Calculations on K2La2O(BO3)2 (P21/c) with HSE yield a computed direct gap Eg^dir of 5.89 eV and a bandgap calculated with spin–orbit coupling (SOC) of 5.87 eV.
Calculations on CaLaY2Bi4 (P2/m, #10) with r2SCAN+rVV10 yield a shear modulus of elasticity of 22.0 GPa, a Young modulus of 57.8 GPa, a ν of 0.31, a calculated density of 7.47 g/cc, a bulk modulus (K) of 51.3 GPa and an AU of 3.4.
Calculations on CaNiNb2N4 (Cmcm, #63) with r²SCAN yield a principal component of the electric field gradient at the calcium site of 2.93 ×10²¹ V/m², a Ca-site field-gradient asymmetry parameter of 0.08, a Ca quadrupolar coupling constant CQ (absolute value) of 2.89 MHz, a highest Ca NQR frequency of 0.619 MHz, a principal component of the electric field gradient at the nickel site of -2.53 ×10²¹ V/m² and a Ni-site field-gradient asymmetry parameter of 0.58.
Calculations on Hf6ZnIn5 (Cmmm, #65) with r²SCAN yield a DOS at EF of 0.60 per eV per atom.
With r2SCAN+rVV10 shifted to the HSE06 gap, we obtain for Sr3Y2UP6 (C2/m, #12) a RI (long-wavelength limit) of 3.28, a high-frequency dielectric constant of 10.8, an index of refraction at 589 nm of 3.81, a birefringence in the long-wavelength limit of 0.226, a refractive-index anisotropy at 589 nm of 0.484 and a direct absorption onset at α = 1 μm⁻¹ of 1.46 eV.
Calculations on Mg17CuZn11 (Cm, #8) with r²SCAN yield a 3d-projected electron count per Cu site in the occupied bands of 9.8, a centroid of the occupied Cu 3d PDOS (EF = 0) of -3.32 eV, a 3d-projected electron count per Zn site in the occupied bands of 10 and a centroid of the occupied Zn 3d PDOS (EF = 0) of -7.68 eV.
With r2SCAN+rVV10 shifted to the HSE06 gap, we obtain for Cs4KCuSb2 (R-3m, #166) a computed onset energy in excess of the band gap Eg of 0.59 eV, a direct absorption onset at α = 10 μm⁻¹ of 2.04 eV, a direct absorption coefficient at 589 nm of 22 per μm and an ideal solar cell efficiency for a 0.5 μm thick absorber with direct absorption only of 17.1 %.
With r2SCAN+rVV10, we obtain for MgAs2S4 (C2/m, #12) a B/G of 1.31, a longitudinal elastic wave velocity (vl) of 4.04 km/s, a shear wave velocity of 2.48 km/s, an average elastic wave velocity vm of 2.74 km/s, a T_Debye of 293 K and a minimum lattice thermal conductivity of 0.65 W/mK.
Calculations on LaAlSe3 (C2/m, #12) with r2SCAN+rVV10 shifted to the HSE06 gap yield a n (λ = 589 nm, E at 36° to a) of 2.72, an index of refraction for b-polarized light (589 nm) of 2.82 and a n at 589 nm along the indicatrix axis 36° from the crystallographic c axis of 2.82.
With r2SCAN+rVV10, we obtain for K3NdAs2S8 (C2/c, #15) an average K Bader charge of 0.84 e, an average Nd Bader charge of 1.97 e, an average As Bader charge of 1.20 e and an average S Bader charge of -0.86 e.
Calculations on Sc2MnSi3 (P63/mmc, #194) with r²SCAN yield an absorptive part of the interband relative permittivity at 0.5 eV of 74, an absorptive part of the interband relative permittivity at 0.75 eV of 49, an absorptive part of the interband relative permittivity at 1 eV of 34, an absorptive part of the interband relative permittivity at 1.25 eV of 24, an absorptive part of the interband relative permittivity at 1.5 eV of 17 and an absorptive part of the interband relative permittivity at 2 eV of 17.
Calculations on Ba3Cu2Zn (P4/mmm, #123) with r²SCAN yield a Bader volume averaged over Ba sites of 29.9 Å³, a Bader volume averaged over Cu sites of 32.0 Å³ and a Bader volume averaged over Zn sites of 34.9 Å³.